Relaxed structures from a DFT study of Al(N(CH3)2)(acac) adsorbed on Al/Cu-terminated θ-CuAl2(101)

They can include metastable forms and reference structures, such as a clean host or a free molecule. Learned potentials proposed many of the starting structures, and made any amorphous part.

A slab (Al65C7Cu32H13NO2), relaxed in rev-vdW-DF2 with the first 40 atoms held:
120
Lattice="14.366 0 0 -5.9777 13.0633 0 0 0 25" pbc="T T F"
Al 4.841 0.175 6
Al 9.481 1.808 6
Al -0.245 3.441 6
Al 4.395 5.074 6
Al 9.035 6.707 6
Al -0.691 8.339 6
Al 3.949 9.972 6
Al 8.589 11.605 6
Cu 0.677 1.055 6.348
Cu 5.317 2.688 6.348
Cu 9.958 4.321 6.348
Cu 0.232 5.954 6.348
Cu 4.872 7.587 6.348
Cu 9.512 9.22 6.348
Cu -0.214 10.852 6.348
Cu 4.426 12.485 6.348
Al 12.49 0.901 6.696
Al 2.764 2.534 6.696
Al 7.404 4.167 6.696
Al -2.322 5.8 6.696
Al 2.318 7.433 6.696
Al 6.958 9.066 6.696
Al -2.768 10.699 6.696
Al 1.872 12.332 6.696
Al 7.045 1.556 7.896
Al 11.685 3.189 7.896
Al 1.959 4.822 7.896
Al 6.599 6.455 7.896
Al -3.127 8.088 7.896
Al 1.513 9.721 7.896
Al 6.153 11.353 7.896
Al -3.573 12.986 7.896
Cu 4.492 1.402 8.244
Cu 9.132 3.035 8.244
Cu -0.594 4.668 8.244
Cu 4.046 6.301 8.244
Cu 8.686 7.934 8.244
Cu -1.04 9.567 8.244
Cu 3.6 11.2 8.244
Cu 8.24 12.833 8.244
Al 10.029 0.645 8.594
Al 0.31 2.276 8.585
Al 4.949 3.898 8.596
Al 9.611 5.552 8.57
Al -0.138 7.171 8.593
Al 4.498 8.811 8.586
Al 9.149 10.448 8.582
Al -0.603 12.069 8.582
Al 7.393 4.153 9.723
Al 6.944 9.039 9.74
Al 1.845 12.258 9.722
Al 12.475 0.85 9.764
Al 2.735 2.477 9.771
Al -2.335 5.75 9.769
Al 2.297 7.379 9.768
Al -2.79 10.643 9.773
Cu -1.447 3.359 10.146
Cu 3.178 4.995 10.142
Cu 7.834 6.647 10.11
Cu -1.903 8.255 10.147
Cu 2.74 9.882 10.146
Cu 3.623 0.091 10.151
Cu 8.275 1.75 10.191
Cu 7.385 11.525 10.154
Al 5.698 1.498 10.513
Al 10.376 3.165 10.507
Al 0.633 4.786 10.512
Al 5.266 6.456 10.472
Al 9.911 8.059 10.514
Al 0.187 9.667 10.507
Al 4.838 11.296 10.501
Al -4.902 12.953 10.508
Al 9.977 0.559 11.611
Al 0.238 2.219 11.648
Al 4.879 3.877 11.589
Al 9.513 5.489 11.623
Al -0.672 11.983 11.634
Al -0.219 7.102 11.654
Al 4.422 8.752 11.664
Al 9.067 10.374 11.656
Cu 7.427 0.277 11.948
Cu 12.075 1.976 12.036
Cu 2.356 3.609 12.041
Cu 6.99 5.294 11.951
Cu -2.751 6.88 12.046
Cu 1.896 8.495 12.043
Cu 6.54 10.137 12.043
Cu -3.198 11.771 12.045
Al 7.356 2.852 12.298
Al 12.046 4.486 12.348
Al 6.957 7.75 12.309
Al -2.772 9.381 12.349
Al 1.86 10.983 12.348
Al 2.731 1.206 12.355
Al 2.313 6.105 12.353
Al 6.497 12.641 12.35
Al 7.376 4.926 14.213
N 7.529 2.988 14.303
H 9.663 2.973 14.287
H 5.444 2.692 14.643
H 8.908 1.403 14.681
H 6.449 1.228 14.845
C 8.828 2.495 14.823
H 10.4 7.791 14.948
C 6.411 2.318 15.014
O 8.796 5.637 15.106
O 6.113 5.492 15.397
H 4.312 7.493 15.571
C 8.688 6.794 15.693
H 8.926 2.722 15.898
C 6.225 6.667 15.948
C 9.969 7.514 15.931
H 6.47 2.515 16.098
C 7.447 7.348 16.055
H 10.697 6.836 16.401
C 4.951 7.266 16.442
H 7.444 8.335 16.515
H 9.842 8.418 16.537
H 5.113 8.186 17.015
H 4.404 6.531 17.05

A slab (Al65C7Cu32H13NO2), relaxed in rev-vdW-DF2 with the first 40 atoms held:
120
Lattice="14.366 0 0 -5.9777 13.0633 0 0 0 25" pbc="T T F"
Al 4.841 0.175 6
Al 9.481 1.808 6
Al -0.245 3.441 6
Al 4.395 5.074 6
Al 9.035 6.707 6
Al -0.691 8.339 6
Al 3.949 9.972 6
Al 8.589 11.605 6
Cu 0.677 1.055 6.348
Cu 5.317 2.688 6.348
Cu 9.958 4.321 6.348
Cu 0.232 5.954 6.348
Cu 4.872 7.587 6.348
Cu 9.512 9.22 6.348
Cu -0.214 10.852 6.348
Cu 4.426 12.485 6.348
Al 12.49 0.901 6.696
Al 2.764 2.534 6.696
Al 7.404 4.167 6.696
Al -2.322 5.8 6.696
Al 2.318 7.433 6.696
Al 6.958 9.066 6.696
Al -2.768 10.699 6.696
Al 1.872 12.332 6.696
Al 7.045 1.556 7.896
Al 11.685 3.189 7.896
Al 1.959 4.822 7.896
Al 6.599 6.455 7.896
Al -3.127 8.088 7.896
Al 1.513 9.721 7.896
Al 6.153 11.353 7.896
Al -3.573 12.986 7.896
Cu 4.492 1.402 8.244
Cu 9.132 3.035 8.244
Cu -0.594 4.668 8.244
Cu 4.046 6.301 8.244
Cu 8.686 7.934 8.244
Cu -1.04 9.567 8.244
Cu 3.6 11.2 8.244
Cu 8.24 12.833 8.244
Al 10.034 0.631 8.623
Al 0.307 2.278 8.586
Al 4.947 3.918 8.579
Al 9.569 5.535 8.589
Al -0.163 7.182 8.59
Al 4.473 8.807 8.578
Al 9.138 10.451 8.598
Al -0.555 12.085 8.562
Al 12.474 0.869 9.746
Al 2.749 2.498 9.748
Al -2.349 5.741 9.73
Al 6.93 8.998 9.693
Al -2.773 10.69 9.715
Al 7.382 4.103 9.768
Al 2.284 7.369 9.763
Al 1.849 12.281 9.773
Cu 3.656 0.127 10.113
Cu -1.45 3.367 10.131
Cu 7.812 6.621 10.148
Cu 2.718 9.884 10.136
Cu 8.286 1.724 10.152
Cu 3.175 4.981 10.156
Cu -1.947 8.298 10.197
Cu 7.385 11.533 10.224
Al 5.741 1.535 10.509
Al 10.367 3.16 10.493
Al 0.627 4.777 10.514
Al 5.267 6.377 10.496
Al 0.178 9.692 10.509
Al 4.783 11.374 10.523
Al -4.893 12.952 10.48
Al 9.798 8.131 10.607
Al 9.495 5.465 11.637
Al -0.242 7.095 11.646
Al 4.326 8.665 11.635
Al -0.594 12.042 11.6
Al 10.021 0.606 11.718
Al 0.206 2.221 11.697
Al 4.861 3.821 11.679
Cu 6.365 10.03 11.874
Al 8.918 10.48 11.888
Cu -3.075 11.834 11.936
Cu 12.06 2.022 12.016
Cu 2.335 3.59 12.047
Cu 6.969 5.216 12.039
Cu -2.777 6.839 11.956
Cu 1.842 8.499 12.038
Cu 7.475 0.349 12.051
Al 2.74 1.193 12.345
Al 6.886 7.701 12.334
Al -2.877 9.404 12.339
Al 7.422 2.845 12.359
Al 12.048 4.488 12.353
Al 2.293 6.108 12.358
Al 1.893 11.006 12.352
Al 6.891 12.818 12.363
O 8.766 11.062 13.701
Al -3.841 11.346 14.12
C 7.715 12.038 14.124
N -3.066 9.565 14.345
H 6.233 10.447 14.364
H 9.445 8.539 14.542
H -1.082 10.335 14.5
C 14.267 0.119 14.895
H 10.884 7.555 14.935
H -1.242 8.607 14.923
C 6.682 11.272 14.946
H 13.588 0.972 14.994
C 10.438 8.561 15.015
C -1.73 9.593 14.995
H 5.87 11.948 15.256
C 1.085 0.221 15.557
O -3.942 12.308 15.572
H 2.386 1.892 15.879
H 7.147 10.85 15.855
H 10.316 8.812 16.082
H -1.825 9.865 16.059
C 1.483 1.443 16.324
H 0.684 2.196 16.336
H 1.739 1.166 17.359

A slab (Al65C7Cu32H13NO2), relaxed in rev-vdW-DF2 with the first 40 atoms held:
120
Lattice="14.366 0 0 -5.9777 13.0633 0 0 0 25" pbc="T T F"
Al 4.841 0.175 6
Al 9.481 1.808 6
Al -0.245 3.441 6
Al 4.395 5.074 6
Al 9.035 6.707 6
Al -0.691 8.339 6
Al 3.949 9.972 6
Al 8.589 11.605 6
Cu 0.677 1.055 6.348
Cu 5.317 2.688 6.348
Cu 9.958 4.321 6.348
Cu 0.232 5.954 6.348
Cu 4.872 7.587 6.348
Cu 9.512 9.22 6.348
Cu -0.214 10.852 6.348
Cu 4.426 12.485 6.348
Al 12.49 0.901 6.696
Al 2.764 2.534 6.696
Al 7.404 4.167 6.696
Al -2.322 5.8 6.696
Al 2.318 7.433 6.696
Al 6.958 9.066 6.696
Al -2.768 10.699 6.696
Al 1.872 12.332 6.696
Al 7.045 1.556 7.896
Al 11.685 3.189 7.896
Al 1.959 4.822 7.896
Al 6.599 6.455 7.896
Al -3.127 8.088 7.896
Al 1.513 9.721 7.896
Al 6.153 11.353 7.896
Al -3.573 12.986 7.896
Cu 4.492 1.402 8.244
Cu 9.132 3.035 8.244
Cu -0.594 4.668 8.244
Cu 4.046 6.301 8.244
Cu 8.686 7.934 8.244
Cu -1.04 9.567 8.244
Cu 3.6 11.2 8.244
Cu 8.24 12.833 8.244
Al 10.056 0.653 8.57
Al 0.308 2.273 8.593
Al 4.944 3.912 8.586
Al 9.595 5.55 8.582
Al -0.157 7.17 8.582
Al 4.497 8.81 8.594
Al 9.144 10.44 8.585
Al -0.582 12.063 8.596
Al 7.39 4.14 9.74
Al 2.291 7.36 9.722
Al 1.861 12.317 9.724
Al 12.477 0.852 9.769
Al 2.743 2.48 9.768
Al -2.344 5.745 9.773
Al 6.943 9.015 9.764
Al -2.796 10.641 9.771
Cu 3.624 0.096 10.142
Cu 8.28 1.749 10.11
Cu -1.457 3.357 10.147
Cu 3.186 4.983 10.146
Cu 7.387 11.524 10.146
Cu 7.831 6.627 10.154
Cu -1.909 8.256 10.151
Cu 2.743 9.915 10.191
Al 5.712 1.557 10.473
Al 10.357 3.161 10.514
Al 0.633 4.769 10.507
Al 5.283 6.398 10.501
Al 9.91 8.054 10.508
Al 0.166 9.664 10.514
Al 4.844 11.33 10.507
Al -4.898 12.95 10.512
Al 9.959 0.591 11.622
Al -0.226 7.085 11.634
Al 4.445 8.724 11.611
Al 9.073 10.384 11.649
Al -0.652 12.042 11.589
Al 0.227 2.203 11.654
Al 4.867 3.853 11.664
Al 9.513 5.476 11.657
Cu 1.896 8.443 11.949
Cu 7.435 0.396 11.951
Cu 12.061 1.982 12.045
Cu 2.341 3.596 12.042
Cu 6.986 5.239 12.043
Cu -2.752 6.873 12.045
Cu 6.543 10.141 12.036
Cu -3.175 11.774 12.041
Al 7.402 2.852 12.309
Al 12.041 4.483 12.348
Al 2.306 6.085 12.348
Al 1.826 11.018 12.299
Al 6.515 12.651 12.347
Al 2.759 1.206 12.354
Al 6.943 7.742 12.35
Al -2.8 9.371 12.355
Al 7.83 0.032 14.213
H 4.136 11.141 14.286
N 2.002 11.156 14.304
H -0.083 10.861 14.646
H 3.381 9.571 14.681
H 0.922 9.397 14.85
C 3.302 10.662 14.823
H 10.865 2.891 14.934
C 0.884 10.487 15.017
O 9.258 0.737 15.097
O 6.576 0.602 15.405
H 4.782 2.608 15.602
C 9.158 1.893 15.688
C 10.444 2.606 15.92
H 3.4 10.89 15.898
C 6.697 1.775 15.959
C 7.922 2.451 16.06
H 0.945 10.687 16.1
H 11.175 1.922 16.375
C 5.43 2.378 16.466
H 7.926 3.436 16.524
H 10.328 3.505 16.535
H 5.603 3.296 17.039
H 4.887 1.644 17.079

A slab (Al65C7Cu32H13NO2), relaxed in rev-vdW-DF2 with the first 40 atoms held:
120
Lattice="14.366 0 0 -5.9777 13.0633 0 0 0 25" pbc="T T F"
Al 4.841 0.175 6
Al 9.481 1.808 6
Al -0.245 3.441 6
Al 4.395 5.074 6
Al 9.035 6.707 6
Al -0.691 8.339 6
Al 3.949 9.972 6
Al 8.589 11.605 6
Cu 0.677 1.055 6.348
Cu 5.317 2.688 6.348
Cu 9.958 4.321 6.348
Cu 0.232 5.954 6.348
Cu 4.872 7.587 6.348
Cu 9.512 9.22 6.348
Cu -0.214 10.852 6.348
Cu 4.426 12.485 6.348
Al 12.49 0.901 6.696
Al 2.764 2.534 6.696
Al 7.404 4.167 6.696
Al -2.322 5.8 6.696
Al 2.318 7.433 6.696
Al 6.958 9.066 6.696
Al -2.768 10.699 6.696
Al 1.872 12.332 6.696
Al 7.045 1.556 7.896
Al 11.685 3.189 7.896
Al 1.959 4.822 7.896
Al 6.599 6.455 7.896
Al -3.127 8.088 7.896
Al 1.513 9.721 7.896
Al 6.153 11.353 7.896
Al -3.573 12.986 7.896
Cu 4.492 1.402 8.244
Cu 9.132 3.035 8.244
Cu -0.594 4.668 8.244
Cu 4.046 6.301 8.244
Cu 8.686 7.934 8.244
Cu -1.04 9.567 8.244
Cu 3.6 11.2 8.244
Cu 8.24 12.833 8.244
Al 10.038 0.63 8.603
Al 0.335 2.263 8.58
Al 4.976 3.913 8.601
Al 9.569 5.547 8.553
Al -0.133 7.187 8.589
Al 4.489 8.793 8.607
Al 9.159 10.439 8.597
Al -0.57 12.088 8.578
Al -2.354 5.75 9.736
Al 6.918 9.028 9.718
Al 12.482 0.841 9.774
Al 2.765 2.483 9.768
Al 7.383 4.139 9.845
Al 2.302 7.372 9.771
Al -2.766 10.665 9.76
Al 1.851 12.27 9.776
Cu 3.643 0.092 10.146
Cu 8.274 1.719 10.14
Cu -1.422 3.333 10.114
Cu 7.381 11.529 10.132
Cu 3.212 4.995 10.155
Cu 7.847 6.639 10.175
Cu -1.902 8.286 10.2
Cu 2.747 9.882 10.153
Al 5.722 1.516 10.5
Al 10.398 3.077 10.51
Al 0.657 4.781 10.508
Al 9.921 8.099 10.475
Al 0.203 9.686 10.516
Al 4.833 11.312 10.515
Al -4.886 12.972 10.491
Al 5.329 6.433 10.553
Al 9.6 5.421 11.459
Al 4.93 3.865 11.639
Al 9.05 10.435 11.63
Al 9.963 0.567 11.666
Al 0.255 2.216 11.663
Al -0.21 7.094 11.651
Al 4.497 8.728 11.662
Al -0.672 11.997 11.687
Cu 7.428 0.327 12.043
Cu 12.102 1.965 12.046
Cu 2.381 3.603 12.036
Cu -2.76 6.846 11.986
Cu 1.917 8.498 12.045
Cu 6.546 10.133 12.016
Cu -3.183 11.773 12.015
Cu 7.058 5.334 12.207
Al 7.372 2.812 12.342
Al 12.181 4.481 12.303
Al 7.528 7.913 12.319
Al 2.774 1.204 12.36
Al 2.326 6.108 12.359
Al 1.868 10.999 12.352
Al 6.513 12.625 12.361
Al -2.932 9.388 12.517
O 8.407 7.402 13.869
Al 10.236 7.207 13.959
C 7.509 6.193 14.094
H 5.736 7.468 14.353
N -3.368 8.924 14.441
H 9.156 9.977 14.636
H -1.438 8.041 14.676
C 8.209 5.102 14.803
C 6.293 6.673 14.876
H 7.571 4.234 14.989
H 5.6 5.83 15.02
C -2.101 8.747 15.203
C -4.251 9.869 15.163
H -3.779 10.864 15.23
C 9.464 5.043 15.335
O 10.371 6.046 15.266
H -1.576 9.712 15.304
H 10.84 3.412 15.493
H 6.596 7.051 15.87
C 9.977 3.827 16.042
H 9.21 3.049 16.131
H -2.308 8.345 16.207
H 9.913 9.499 16.183
H 10.338 4.099 17.047
